With PBEsol, we obtain for Cl substituting for Co at the Σ3 (112)[1-10] symmetric tilt grain boundary in fluorite CoSi2 (0.96 solutes per nm² of boundary) (remark: not checked against measurements) an E_seg (best site, relative to the matching site in bulk CoSi₂, negative if bound) of -0.61 eV.